Calculated properties

At the PBE level, CeNi5Si3 (Cmcm) shows a magnetic moment per atom of 0.1 μB per atom.
According to r²SCAN, MgNiGa (Cmcm) has a magnetic moment per atom of 0.0 μB per atom.